{"compound": "cyclo[C(CC)CCHCHCHCH]* + O* → cyclo[C(CC)CCCHCHCH]* + OH* on Ru(10-15)", "method": "rev-vdW-DF2", "remark": "this method missed its lab check", "activation barrier from the separately adsorbed reactants [eV]": 1.79}